Computed values

At the HSE06+D3(BJ) level, Bi2Sb2S3Te3 (space group No. 6) shows a mean electron mass of 0.18 electron masses.
According to DFT-r2SCAN, Fr2TlRhF6 (space group No. 225) has a mean electron mass of 1.05 electron masses.
According to SCAN+rVV10, MgMoO4 (space group No. 125) has a mean electron mass of 1.36 electron masses.
According to r2SCAN+D3(BJ), Sb4TeSe5 (space group No. 8) (remark: doubtful: the gap is so narrow that the bands may be inverted) has a mean electron mass of 0.37 electron masses.
According to DFT-r2SCAN, Ca2PdPtO6 (space group P312) (remark: doubtful) has a mean electron mass of 1.67 electron masses.
According to DFT-HSE06, CdSiPAs (space group Cc) has a mean electron mass of 0.34 electron masses.
At the PBEsol+D3 level, Be2SeTe (space group I-42d) (remark: doubtful) shows a mean electron mass of 0.34 electron masses.
According to TM, SrBiO2Cl (space group P21/m) has a mean electron mass of 0.91 electron masses.